{"compound": "monoclinic ZrO2", "space_group": "P21/c", "system": "Co on Zr's site, charge +1, spin 2, about C1 symmetry, nucleus: Zr with 7 O at 2.04 to 2.28 Å, 3.15 Å from the atom with the most spin", "method": "r2SCAN on HSE06 geometries", "remark": "hardly checked against measurements for such a metal; a lower, rearranged state exists; the ground state is unsure; the isotropic part lacks core polarization; in a test radical the isotropic part was over 25% off the all-electron value", "⁹¹Zr anisotropic hyperfine coupling constant b (A∥ = a + 2b) [MHz]": -0.76}
{"compound": "HZO", "space_group": "Pc", "system": "complex formed by a C-on-O substitution and a Mg-on-Hf substitution, polar orthorhombic phase, Hf and Zr in alternate (001) planes, charge -1, spin 1/2, on the O site with 2 Hf and 1 Zr at a mean 2.11 Å, about C1 symmetry, nucleus: Zr with 7 O at 2.02 to 2.28 Å and 1 C at 2.54 Å, 2.54 Å from the atom with the most spin", "method": "HSE06", "remark": "the isotropic part lacks core polarization", "⁹¹Zr anisotropic hyperfine coupling constant b (A∥ = a + 2b) [MHz]": -1.42}
{"compound": "monoclinic hafnium oxide", "system": "complex formed by a S-on-O substitution and a Zr-on-Hf substitution, charge +1, spin 1/2, on the O site with 3 Hf at a mean 2.08 Å, about C1 symmetry, nucleus: Zr with 6 O at 2.04 to 2.23 Å and 1 S at 2.89 Å, part of the defect, 2.89 Å from the atom with the most spin", "method": "HSE06", "remark": "this charge is never the stable one; the isotropic part lacks core polarization", "⁹¹Zr anisotropic hyperfine coupling constant b (A∥ = a + 2b) [MHz]": -2.98}
{"compound": "wurtzite aluminum nitride", "system": "complex formed by a Zr-on-Al substitution and an Al monovacancy, charge +1, spin 3/2, about Cs symmetry, nucleus: Zr with 5 N at 1.96 to 2.93 Å, part of the defect, 4.45 Å from the atom with the most spin", "method": "r2SCAN on HSE06 geometries", "remark": "the ground state is unsure; the isotropic part lacks core polarization; in a test radical the isotropic part was over 25% off the all-electron value", "⁹¹Zr anisotropic hyperfine coupling constant b (A∥ = a + 2b) [MHz]": -0.46}